First-principles data

crystal & system & method & remark & Rice-Wang change in the work of separation per solute atom (negative if embrittling) (solute at its most stable site on either fracture surface) [eV] \\
\hline
N at the Σ11 symmetric tilt grain boundary of bcc Mo with boundary plane (113) and tilt axis [1-10] & solute concentration at the boundary of 1 atom/0.99 nm² & PBEsol & only its sign in r2SCAN was checked against measurements & -0.12 \\